Calculated properties

Q: What does AM05 give for Mn substituting for Ni (site 3 of 3) in La2Ni3P4 (P-4m2) (1 in 12) (remark: doubtful: it includes the strain energy of another functional's geometry)?
A: The ΔE_sub is 1.28 eV.

Q: What does DFT-PBEsol give for Pb substituting for Cu in Cu3AsS4 (P-43m) (1 in 12)?
A: The ΔE_sub is 1.05 eV.

Q: What does DFT-PBEsol give for Ni substituting for Mn in MnB (Cmcm) (1 in 12)?
A: The ΔE_sub is 0.69 eV.

Q: What does r2SCAN+D3(BJ) give for the point defect C(N) (site 4 of 4) in Ga3AlN4 (R3m, No. 160) (1 in every 16 substituted)?
A: The ΔE_sub is 4.64 eV.